Formula  Space group  System  Theory  Result
Pd3Sb2Sn3  R-3m  -  PBEsol  density of states N(E) averaged over approximately E_F ± 0.2 eV 0.493 states/eV per atom
Al6Mg2N  Fm-3m, #225  -  PET-MAD-S 1.6 (machine-learned potential)  formation energy 0.08 eV/atom
KLuO2  P63/mmc  at 10 GPa  AM05  calculated E_g (direct) 4.013 eV
In4Al3P4Sb3  R3m  -  PET-OMAD-S (machine-learned potential)  formation energy -0.18 eV/atom
Hf2CN  Pmm2  -  r2SCAN  formation energy -1.66 eV/atom
RuTa  P4/mmm, #123  -  HSEsol  calculated energy band gap 0.00 eV
YAgSe2  P-421m  -  r2SCAN  harmonic average of the effective mass of holes over crystal directions 0.556 mₑ; Voigt–Reuss–Hill shear modulus 28.23 GPa; aggregate Young's modulus Y (VRH) 73.03 GPa; elastic constant C11 92.31 GPa; elastic constant C12 45.58 GPa
As2Ga3In2Sb3  Imm2, #44  -  SevenNet-0 (machine-learned potential)  formation energy -0.18 eV/atom